{"formula": "an extra Cl atom in amorphous Ru37Ta37N26", "case": "in one cell, at the highest saddle of the easiest endless path, with nearby atoms Ru 2.25, Ru 2.26, Ru 2.33, Ru 2.37, Ru 2.44, Ta 2.47 Å away, without zero-point energy", "xc": "RPBE on rescaled r2SCAN geometries", "remark": "not checked against measurements; a site's energy may be too low, if the glass itself settled; a most stable site has a host atom moved to another place, and a lower one may have been missed; an unconverged hop may be higher; for H in metallic glasses such barriers are mostly above the measured ones; a learned potential made the glass", "diffusion barrier [eV]": 3.23}
{"formula": "an extra F atom in amorphous Ir45Ta55", "case": "in one cell, at the highest saddle of the easiest endless path, with nearby atoms Ta 2.06, Ta 2.07, Ta 2.10, Ta 2.43 Å away, without zero-point energy", "xc": "RPBE on rescaled r2SCAN geometries", "remark": "not checked against measurements; a site's energy may be too low, if the glass itself settled; a most stable site has a host atom moved to another place, and a lower one may have been missed; the search's rougher settings may have chosen the wrong site or path; an unconverged hop may be higher; for H in metallic glasses such barriers are mostly above the measured ones; a learned potential made the glass", "diffusion barrier [eV]": 1.97}
{"formula": "additional C atom in a-W36Si14N50", "case": "single configuration, highest saddle point along the easiest infinite (percolating) pathway, N/W/W neighbours at 1.29/2.18/2.28 Å, no zero-point correction", "xc": "r2SCAN meta-GGA", "remark": "not checked against measurements; the glass itself settled at a site, which makes this unsure; the glass itself settled at a saddle, which makes this unsure; a most stable site has a host atom moved to another place, and a lower one may have been missed; for H in metallic glasses such barriers are mostly above the measured ones; a learned potential made the glass", "diffusion barrier [eV]": 3.21}